{"compound": "scandium indium nitride (ScIn3N4)", "space_group": "Pm-3m, #221", "method": "PET-OMAD-S (machine-learned potential)", "atomic volume [A^3/atom]": 12.3}
{"compound": "SiGe2N4", "space_group": "P21/m, #11", "system": "neutral N vacancy (V_N) (site 2 of 4), 28-atom host supercell, chemical potentials taken from the elemental phases", "method": "PET-OMat-S (machine-learned potential)", "energy of formation [eV]": 3.82}